{"formula": "Sr2HfZrO6", "sg": "Amm2", "xc": "DFT (PBE)", "volume per atom [Å³/atom]": 14.4}